DFT results

| crystal | space group | case | theory | surface energy [J m-2] |
|---|---|---|---|---|
| CdPbOCl2 | P2_1/c | (010) surface plane, 6.0 Å film | DFT (PBEsol) | 0.2 |